Within rev-vdW-DF2, an isolated sheet of α-lead(II) oxide (4 layers) is found to have a mean distance to the nearest neighbour of 2.339 Å, a height between the outermost atoms of 17.91 Å and a mean spacing of the layers of 5.167 Å.